| formula | symmetry | system | experimental value | functional | remark | static dielectric constant |
|---|---|---|---|---|---|---|
| CdLiP | R-3m | - | - | PBEsol | doubtful | 17.6 |
| coesite (SiO<sub>2</sub>) | C2/c | +0.5% (010) biaxial strain | unstrained SiO2 (phase not stated): static permittivity = 3.9 | PBEsol | - | 5.3 |
| RhAsTe | P2<sub>1</sub>3 | - | - | r2SCAN+D3(BJ)-ATM | doubtful | 26.5 |
| hexagonal BaBr2 | P-62m | - | - | PBEsol | - | 12.2 |
| brownmillerite Sr2In2O5 | Ima2 | +0.8% uniaxial strain along [100] | - | PBEsol | doubtful | 14.1 |
| Lu<sub>4</sub>S<sub>2</sub>TeSeH<sub>4</sub> | C2/m | - | - | r2SCAN | - | 17.2 |
| RbTlBa2Cl6 | R3 | - | - | PBEsol | - | 7.4 |
| rhombohedral perovskite NbKO<sub>3</sub> | - | +1.5% [11-20]/[1-100] shear strain | unstrained NbKO3 (Amm2): static permittivity = 1000 (component relevant to r42) | PBEsol | - | 46.3 |
| Mg<sub>2</sub>CaS<sub>3</sub> | Immm | - | - | PBEsol | - | 16.7 |
| Ti2Pt2GeSi | R3m | - | - | r2SCAN | - | 22.0 |
| InAgFr<sub>2</sub>Cl<sub>6</sub> | Fm-3m | - | - | r2SCAN+D3(BJ) | - | 7.9 |
| AlGeO<sub>3</sub> | P-31m | - | - | PBEsol | - | 8.5 |
| Cd<sub>2</sub>SrRb<sub>2</sub>O<sub>4</sub> | C2/m | - | - | r2SCAN | - | 9.1 |
| Al<sub>2</sub>GaIn<sub>2</sub>N<sub>5</sub> | I-4m2 | - | - | PBEsol | doubtful | 11.4 |
| ZnFr<sub>2</sub>Te<sub>2</sub> | Ibam | - | - | r2SCAN | - | 8.3 |
| CdCaBaS<sub>3</sub> | Cmcm | - | - | r2SCAN | - | 13.4 |
| BiBaRb | P4/nmm | - | - | PBEsol | doubtful | 10.2 |
| Zn<sub>4</sub>CdS<sub>2</sub>Se<sub>3</sub> | R3m | - | - | r2SCAN | - | 9.3 |
| Al<sub>2</sub>SrS<sub>4</sub> | I422 | -0.8% (110) biaxial strain | - | r2SCAN+D3(BJ) | - | 8.4 |
| TiSi<sub>3</sub>C<sub>4</sub> | P-4m2 | - | - | r2SCAN | - | 13.5 |
| KGaGeS4 | I-4 | - | - | PBEsol | - | 8.0 |
| Sc<sub>3</sub>LuO<sub>6</sub> | R-3 | - | - | PBEsol | - | 17.7 |
| TiYNO<sub>2</sub> | I2<sub>1</sub>2<sub>1</sub>2<sub>1</sub> | - | - | r2SCAN | - | 124.6 |
| AlSc<sub>2</sub>F<sub>9</sub> | P-3m1 | (0001) plane strained biaxially by -2.4%, remaining dimensions unchanged | - | PBEsol | - | 7.6 |